Compound & Symmetry & Case & Theory & Energy relative to the P-3m1 order with 17% unlike pairs [meV/atom] \\
\hline
ordered GaTe0.25Se0.75 & P-3m1 & P-3m1-ordered, unlike-pair fraction 0% & rev-vdW-DF2 & -0.181 \\